Simulation summary

| Formula | Functional | Remark | Log10 of the forward rate constant in s⁻¹ (200 °C, per site at unit coverages) | Log10 of the forward rate constant in s⁻¹ (300 °C, per site at unit coverages) | Log10 of the forward rate constant in s⁻¹ (400 °C, per site at unit coverages) | Log10 of the backward rate constant in s⁻¹ (300 °C, per site at unit coverages) |
|---|---|---|---|---|---|---|
| CH2CHCHCH2O + O → CH2CHCHCHO + OH reaction with all species adsorbed on Ru(0001) | harmonic transition-state theory on optB88-vdW//rev-vdW-DF2 | the same calculation in rev-vdW-DF2 missed its lab check on barriers | -3.4 | -0.5 | 1.6 | 1.2 |